Calculations on Ni on Si's site in diamond cubic Si in Fd-3m (neutral) with r2SCAN meta-GGA (remark: rough, as its electronic state depends on the k-points; rough, as an atom is too loosely held to be harmonic) yield a harmonic nickel–silicon stretch constant for the 2 closest silicon atoms of 7.9 eV/Å² and a Ni–Si bond-stretching force constant k (3rd–4th closest Si atoms) of 5.7 eV/Å².